Simulation summary

Task: estimate the phonons alone in r²SCAN, at 300 K result for N8Sc5Zr3 in R-3m, No. 166.
Answer: mean free path of electrons at 300 K in r2SCAN, with any correction for spin-orbit coupling 11.3 nm and phonon-limited resistivity at 300 K 11.79 μΩ cm